{"compound": "Ru_Sc at the Σ5 (210)[001] STGB in L1₂ Al3Sc", "system": "one solute per 1.12 nm² of boundary area", "method": "r²SCAN", "remark": "not checked against measurements", "E_seg,min (from a substitutional site in bulk Al3Sc, negative if bound) [eV]": -0.73}